First-principles data

crystal, case, method, remark, longitudinal sound speed along c at open circuit [km/s]
wurtzite Zn0.67Mg0.33O with S on 8.33% of the anion sites, "stress-free, one quasi-random Zn32Mg16O44S4 cell", HSE06, not checked against measurements, 6.78
"GaN (wurtzite), Ca content 8.33% and Nb content 4.17% of cation sites", "stress-free, one quasi-random Ga42Ca4Nb2N48 cell", GGA-PBEsol, not checked against measurements, 7.28
wurtzite-type ZnO containing Sn at 2.08% of cation sites and charge-balancing cation vacancies at 2.08% of cation sites, "stress-free, one quasi-random Zn46SnO48 cell", r²SCAN, not checked against measurements, 6.14
"GaN (wurtzite), Sr content 25% and Ti content 25% of cation sites", "stress-free, one quasi-random Ga24Sr12Ti12N48 cell", LDA, not checked against measurements, 6.32
wurtzite-type GaN substituted with calcium on 18.8% of the cation sites and compensating nitrogen vacancies on 6.25% of the nitrogen sites, "stress-free, one quasi-random Ga39Ca9N45 cell", r²SCAN+rVV10, not checked against measurements, 6.92
"GaN (wurtzite), Be content 4.17% and Ge content 4.17% of cation sites", "stress-free, one quasi-random Ga44Be2Ge2N48 cell", r²SCAN+rVV10, not checked against measurements, 8.23
wurtzite Al0.67Sc0.33N with 8.33% of the anions replaced by As, "stress-free, one quasi-random Al32Sc16N44As4 cell", r²SCAN+rVV10, -, 8.79